First-principles data

Compound	Symmetry	Case	Functional	Remark	Result
reaction Mo((CH3)3CN)2Cl2* + Si* → Mo((CH3)3CN)2Cl* + SiCl* on Mo(110)	-	-	rev-vdW-DF2	this method missed its lab check	E$_a$ relative to separately adsorbed reactants 1.08 eV
otherwise H-terminated 4H-SiC(0001)	-	reaction SiH2Cl2(g) → SiH2Cl* + Cl* (dissociative adsorption) at two neighbouring top atoms (bare Si and bare Si), 0.98 nm² cell	transition-state theory on r2SCAN+rVV10	this method missed its lab check on barriers; a spin crossing wasn't calculated; its electronic state is in doubt	log10(rate/s⁻¹) per free site from the gas at 1 Torr, 1100 °C 2.4; log10(rate/s⁻¹) per free site from the gas at 1 Torr, 1350 °C 2.5; log10(rate/s⁻¹) per free site from the gas at 1 Torr, 1600 °C 2.5
atomic O adsorbed on TiN(111), with a full layer of NH in the places of the next N	-	coverage 1.08 per nm²	r2SCAN+rVV10	an idealized termination; a bond of the surface opens	net charge of the adsorbed species by Bader partitioning -1.00 e; adsorbate-induced work-function shift, Δφ 1.43 eV; adsorbate spin magnetic moment from Hirshfeld partitioning (absolute value) 0.00 μB
amorphous SiO2 with 4.1 Si-CH3 per nm²	-	C atom (in a molecule with no bond to the surface; bonded to 2 H, C and Si) of intact adsorbed Si(nPr)(OMe)3, coverage 0.69 per nm²	PBEsol ΔSCF on r2SCAN+rVV10 geometries	not checked against measurements; one small patch, and a learned potential made the glass	core-level C 1s binding-energy shift (relative to C bonded to 2 H, C and Si in gaseous Si(nPr)(OMe)3) -0.78 eV
zinc blende ZnSe	-	Si interstitial	DFT-HSE06	a lower state may be missing; a charge may not be stable; this method missed its lab check on levels	ZPL energy for hole capture by the +1 charge state 1.54 eV; reorganisation energy λ for hole capture by a centre of charge +1 0.84 eV; average phonon energy for hole capture in charge state +1 20 meV; lower bound on the Huang–Rhys factor S for hole capture in charge state +1 42.9; crossing-point barrier for nonradiative multiphonon hole capture by the center in charge state +1 0.14 eV; free-to-bound emission peak (radiative hole capture, initial q = +1) 0.70 eV
zinc blende BP	-	P-site Ge, charge -1, no free-carrier scattering, 1e20 defects/cm³	HSE06 (partly with r2SCAN force constants) + T-matrix and Boltzmann transport	the same calculation in r2SCAN missed its lab check on dopants that give free carriers	mean phonon-defect scattering rate τ⁻¹ at 1.5 THz from the mass perturbation V$_M$ alone 0.065 ns⁻¹; mean phonon-defect scattering rate τ⁻¹ at 2 THz from the mass perturbation V$_M$ alone 0.22 ns⁻¹; mean phonon-defect scattering rate τ⁻¹ at 3 THz from the mass perturbation V$_M$ alone 1.5 ns⁻¹; mean phonon-defect scattering rate τ⁻¹ at 4 THz from the mass perturbation V$_M$ alone 7.2 ns⁻¹; mean phonon-defect scattering rate τ⁻¹ at 6 THz from the mass perturbation V$_M$ alone 150 ns⁻¹; mean phonon-defect scattering rate τ⁻¹ at 8 THz from the mass perturbation V$_M$ alone 84 ns⁻¹
rutile TiO2	-	(001) film clamped to the lattice of SnO2, space group I-4	DD-PBE0 on r2SCAN+rVV10 geometries	not checked against measurements	calculated VBM–CBM gap 3.33 eV
the gas-phase dissociation Mo(NtBu)H⁺ → Mo(NtBu) + H⁺	-	-	ωB97M-V//ωB97X-D3(BJ)	not checked against measurements; a ground state's spin is unsure	dissociation energy at 0 K 9.95 eV
β-Si$_3$N$_4$	P6$_3$/m	Si-site P, charge -1, P relaxed off the site, like an interstitial beside a vacancy, no free-carrier scattering, averaged over directions	PBEsol (partly with r2SCAN force constants) + T-matrix and Boltzmann transport	the same calculation in r2SCAN missed its lab check on dopants that give free carriers; the defect's scattering is probably a little low; this method makes the pure crystal's conductivity far too high	lattice contribution to the thermal conductivity at 300 K with 1 × 10¹⁷ defects per cm³ 163 W/m-K; phononic thermal conductivity at 300 K with 1 × 10¹⁸ defects per cubic centimeter 161 W/m-K; phononic thermal conductivity at 300 K with 1 × 10¹⁹ defects per cubic centimetre 146 W/m-K; lattice thermal conductivity (LTC) with 1 × 10^20 defects/cm^3 at T = 300 K 92.3 W/m-K; phononic thermal conductivity at 300 K with 1 × 10²¹ defects per cubic centimetre 37.0 W/m-K
AlN, layered hexagonal, buckling suppressed by constraint, cation-site dopants Mg (25%) and Hf (25%)	-	stress-free, one quasi-random Al24Mg12Hf12N48 cell	r2SCAN+rVV10	-	mean atomic charge of Al from Bader analysis 2.51 e; mean atomic charge of Mg from Bader analysis 1.71 e; mean atomic charge of Hf from Bader analysis 2.34 e; mean atomic charge of N from Bader analysis -2.27 e
HCHO adsorbed on the (10$\bar{1}$2) facet of TaSi$_2$ with Si as the terminating layer	-	-	RPBE//rev-vdW-DF2	the same calculation in rev-vdW-DF2 missed its lab check; the surface itself rearranges	adsorption energy, with more negative values meaning stronger binding -1.14 eV; formation energy relative to CH$_4$(g), H$_2$O(g) and H$_2$(g) 1.23 eV
gaseous AlH2Me	-	name: dihydrido(methyl)aluminium	ωB97M-V//ωB97X-D3(BJ)	-	Al 3p contribution to the orbital occupied by the extra electron at the optimized anion geometry 74 %; Al 3s contribution to the orbital occupied by the extra electron at the optimized anion geometry 11 %; H 1s contribution to the orbital occupied by the extra electron at the optimized anion geometry 6 %; proportion of the added electron's orbital lying outside the occupied shells of the free atoms at the optimized anion geometry 7 %; root-mean-square (RMS) radius of the orbital occupied by the extra electron in the geometry-optimized anion 2.4 Å
missing Si atom close to the HfO$_2$/Si(001) heterointerface	-	1.7 Å into the Si from interface 1, the upper (001) face of Si against HfO2, at a site bonded to 4 Si	DFT-HSE06	one site in one model; includes a wider rearrangement of the stack; not converged with the cell's size; this method missed its lab check	vertical (Franck–Condon) transition level from charge state +2 to +1, above E$_V$ of Si 0.34 eV; reorganisation energy released in charge state +1 after vertical charge transition from +2 0.29 eV; configuration coordinate displacement ΔQ for the +2/+1 transition 2.8 amu^½ Å
amorphous Al2O3 with 7.2 OH per nm²	-	reaction Mo(C6H6)2 → Mo(C6H6)* + C6H6, 1.11 nm² cell	r2SCAN+rVV10	one patch of a glass that a learned potential made; the slab has a lower form	q$_B$(reacting O, TS) from Bader charge analysis -1.50 e; q$_B$(reacting Mo, TS) from Bader charge analysis 0.95 e
diamond cubic Si	Fd-3m	vacancy of Si next to interstitial H, in its lowest form at each charge	DFT-HSE06	-	ΔE$_f$ (q = 0) at a hydrostatic volume change ΔV/V$_0$ = -1.5% -101 meV; ΔE$_f$ (q = 0) at a hydrostatic volume change ΔV/V$_0$ = +1.5% 77 meV; strain-induced change in formation energy of the defect in charge state 0, most favourable orientation, (001) biaxial strain of -2% -487 meV; strain-induced change in formation energy of the defect in charge state 0, most favourable orientation, (001) biaxial strain of +2% -30 meV; ΔE$_{form}$ (-1% strain, uniaxial stress ∥ [110], q = 0, most stable orientation) -203 meV; ΔE$_{form}$ (+1% strain, uniaxial stress ∥ [110], q = 0, most stable orientation) -17 meV
the gas-phase reaction PtF → Pt + F	-	-	CCSD(T)//PBE0-D3(BJ)	not checked against measurements; spin-orbit coupling is treated only roughly; a ground state's spin is unsure	BDE_298 290.0 kJ/mol
pristine amorphous HfO$_2$	-	reaction Hf(NEtMe)4 → Hf(NEtMe)3* + NEtMe* (Hf(NEtMe)4 = tetrakis(ethylmethylamido)hafnium), 1.19 nm² cell	optB88-vdW//r2SCAN+rVV10	not checked against measurements; one patch of a glass that a learned potential made	reaction energy to the adsorbed products relative to the separated reactants (annealed surface) -4.36 eV
reaction AlH(CH3)2* → Al(CH3)2* + H* on Al-terminated θ-CuAl2(001) precovered with 15.7 Al per nm²	-	1.46 nm² cell	RPBE//rev-vdW-DF2	the surface itself rearranges	activation energy from the adsorbed reactant 0.21 eV; reverse activation barrier from the separately adsorbed products 0.18 eV; TS energy vs. gas-phase reactant -0.49 eV; transition-state destabilisation relative to the clean surface, both energies referenced to the gas (positive = less stable) 0.08 eV
the gas-phase reaction Si(CH3)3(OCH3) + HOSiH2OSiH2OH → Si(CH3)3(OSiH2OSiH2OH) + CH3OH	-	second reactant: a molecular model of a pair of neighbouring silanols; surface modeled: silica	ωB97X-D3(BJ)	-	ΔS‡(298 K, 1 bar) relative to separated reactants on the singlet surface -210.0 J/(mol K); ΔZPVE from the separated reactants to the singlet TS 4.6 kJ/mol
Sb substituting for one Cu atom in the first layer of the Cu(100) surface	-	-	BEEF-vdW on rescaled rev-vdW-DF2 geometries	the same calculation in rev-vdW-DF2 missed its lab check on pure metals	ΔE$_{sub}$ (Sb from SbH$_3$(g) − 3/2 H$_2$(g), Cu to Cu(s)) -2.20 eV; segregation energy E$_{seg}$ with respect to the same type of site at a depth of 5.4 Å (negative if this site is favoured) -1.34 eV
amorphous In-Ga-Zn oxide (In:Ga:Zn = 10:1:1)	-	In atom (bonded to 6 O at 2.12 to 2.44 Å), defect-free, quenched sample 2	HSE06 on r2SCAN geometries	such values missed their lab check, which had only other elements; a learned potential made the glass	¹¹⁵In quadrupolar coupling constant C_Q 178 MHz
gas-phase ion-pair formation e⁻ + Mo(C4H6)(CO) → Mo(CO)⁻ + 1,3-C4H6⁺ + e⁻	-	ligand: butadiene	CCSD(T)//ωB97X-D3(BJ)	not checked against measurements; some of this molecule's thresholds have a large triples correction; a ground state's spin is unsure	0 K thermochemical limit for the reaction 11.04 eV
Ru adatom on substrate-free graphene with a 5/7-ring tilt grain boundary of misorientation 21.8°	-	at the transition state for passing through	r2SCAN+rVV10	-	perpendicular distance from the mid-plane of the sheet 0.18 Å; Bader charge of Ru 0.85 e; Hirshfeld moment on Ru 0.54 μB; net magnetic moment (spin) 1 μB; shortest Ru–C interatomic distance 1.84 Å; energy required to deform the sheet 10.13 eV
free pair of neutral neon and lead atoms	-	lowest electronic state found, positive if the Pb end is positive	scalar-relativistic r2SCAN	-	electric dipole moment μ(r = 1.2 Å) -4.21 D; electric dipole moment μ(r = 1.3 Å) -3.82 D; electric dipole moment μ(r = 1.4 Å) -3.49 D; electric dipole moment μ(r = 1.5 Å) -3.17 D; electric dipole moment μ(r = 1.6 Å) -2.85 D; electric dipole moment μ(r = 1.8 Å) -2.21 D
adlayer of MoCp on Mo/Si-terminated tetragonal MoSi2(110)	-	1.25 nm² cell	RPBE//rev-vdW-DF2	not checked against measurements; the surface itself rearranges	mean reaction energy per adsorbate for forming the adlayer from Mo(s), CH$_4$(g) and H$_2$(g), at 3.2 nm⁻² 6.33 eV
EI fragmentation pathway AgCl + e⁻ → Ag⁺ + Cl + 2e⁻ (gas phase)	-	-	ωB97M-V//ωB97X-D3(BJ)	not checked against measurements	0 K thermochemical limit for the reaction 10.59 eV
free-standing fluorite (Fm-3m) CeO$_2$(110) slab with 8 cation layers	-	with 6 H2O taken up on each face per 42 Å² cell	r2SCAN+rVV10	not checked against measurements	average net Bader charge of surface H$_2$O not coordinated to any cation -0.01 e; ⟨M–H$_2$O⟩ bond length for surface H$_2$O on 1 metal center 2.53 Å; average net charge from Bader analysis of surface H$_2$O coordinated to 1 metal center -0.02 e
polar orthorhombic HfO$_2$ with Ce substituting for 6.25% of the cations	-	clamped to the polar phase's (111) plane at +1% biaxial strain, in its own lowest orientation, one quasi-random Hf30Ce2O64 cell	HSE06 on r2SCAN+rVV10 geometries	not checked against measurements	HOMO offset relative to the polar Pca2_1 film, with levels aligned at the anions 0.00 eV; conduction band minimum relative to that of the polar Pca21 film (aligned at the anions) 0.00 eV
orthorhombic LaNi$_4$Si	Cmmm	r2SCAN structure, axes c < a < b	r2SCAN + Boltzmann transport with a constant mean free path	not checked against measurements	orbital MR (B ⊥ I, Bλ = 100 T nm, three-axis average) 1.6 %; orbital MR (B ⊥ I, Bλ = 1000 T nm, three-axis average) 42 %; ordinary (orbital) longitudinal magnetoresistance averaged over three axes at a field–mean-free-path product of 100 T nm 1.0 %; ordinary (orbital) longitudinal magnetoresistance averaged over three axes at a field–mean-free-path product of 1000 T nm 25 %
gas-phase dissociation AlCl3(NMe3)⁻ (in loosely held pieces) → AlCl3⁻ + NMe3	-	-	ωB97M-V//ωB97X-D3(BJ)	not checked against measurements	dissociation energy at 0 K 0.88 eV
Al-for-N substitution in a monoclinic ZrO$_2$(010) stack with TiN(001) electrodes on both sides and 5.5 extra O per nm²	-	2.0 Å from the electrode's outer plane at interface 1, at a site bonded to 5 Ti, 9.2×10¹³ per cm²	DFT-r2SCAN	one site in one model; the defect moves or rebonds away from this site; includes another atom's leaving its site; not checked against measurements	formation energy at the electrode's Fermi level (against fcc Al and N2 molecules) -2.52 eV
low-density amorphous InGaZnO$_4$ (5.24 g/cm³)	-	O atom (bonded to 2 Ga and 1 Zn; 3.52 Å from the defect) at interstitial H (charge +1; as a hydroxyl; nearest metals Ga at 2.4 Å, Ga at 2.5 Å, Ga at 2.5 Å, Ga at 2.6 Å and Zn at 2.8 Å)	DFT-r2SCAN	such values missed their lab check; a learned potential made the glass	¹⁷O C_Q 3.93 MHz; η (EFG) 0.72